Q: What does HSE06 give for the (112̄0) surface of trigonal In₃AlN₃P (space group P3m1) (7.1 Å film)?
A: The calculated smallest direct gap is 1.250 eV.

Q: What does LDA give for P-site Se (site 2 of 3) in monoclinic CuSi₂P₃ (space group Cc) (1 in 18) (remark: doubtful: it includes the strain energy of another functional's geometry)?
A: The substitution energy is 0.85 eV.

Task: estimate the r2SCAN result for Sb-site Pb in monoclinic In₃SbS₆ (space group P2₁/m) (1 in 4).
Answer: substitution energy 0.05 eV

Q: What does r²SCAN+SOC give for Sn-site Na in trigonal IrSn (space group P3̄m1) (1 in 18)?
A: The density of states within about 0.4 eV of the Fermi level is 0.457 states/eV per atom.

Task: estimate the r2SCAN result for As substituting for N (next to 4 Sc and 2 Y) in Y2Sc3InN6 (space group P2/m) (1 in 12).
Answer: calculated widest gap near the Fermi level 0.482 eV and calculated gap between filled and empty levels 0.482 eV

Q: What does OFR2 give for monoclinic LaPt₄CuGa₂ (space group C2/m)?
A: The density of states within about 0.4 eV of the Fermi level is 0.421 states/eV per atom.

Task: estimate the HSE06 result for the (010) surface of monoclinic Cd₅SSe₂Te₂ (space group Cm) (6.6 Å film).
Answer: calculated smallest direct gap 2.282 eV

Q: What does HSE06 give for orthorhombic CaMgGe (space group Pnma)?
A: The calculated smallest direct gap is 0.381 eV.

Q: What does r2SCAN give for the (100) surface of tetragonal Sc₂MoSi₂ (space group P4/mbm) (6.7 Å film)?
A: The mean distance to the nearest neighbour is 2.565 Å, the distance between the film's outermost nuclei is 5.433 Å and the shortest distance between two atoms is 2.412 Å.

Task: estimate the r2SCAN result for Li2AlGaSeTe3 (space group P1).
Answer: volume 28.3 Å³/atom

Q: What does HSE06 give for Si-site Re in tetragonal Ta₂Si (space group I4/mcm) (1 in 8)?
A: The substitution energy is 2.01 eV.

Q: What does HSE06 give for the (010) surface of monoclinic Al₅P₂As₂Sb (space group Cm) (4.0 Å film)?
A: The ionization potential is 6.10 eV.

Q: What does r²SCAN-L give for Mg-site Cu (4-fold site) in orthorhombic Mg₂SiO₄ (space group Cmc2₁) (1 in 20)?
A: The net spin moment of the cell is 1 μB and the largest spin moment on one atom is 0.609 μB.

Task: estimate the PET-OMat-S (machine-learned potential) result for a neutral Pd-on-W antisite in WPd6Zn (space group P4/mmm) (32-atom cell, from the pure elements).
Answer: formation energy 0.10 eV

Q: What does HSE06 give for a (001) surface slab of Y₅InTe₄ (about 9 Å thick (on the ordered crystal's own axes))?
A: The calculated band gap is 0.00 eV.

Q: What does PBEsol give for a (101̄0) surface slab of MgPd₃Cu₂ (about 7 Å thick ({211} on the underlying cubic axes), with Ni for the outermost Cu)?
A: The magnetic moment is 0.10 μB/atom.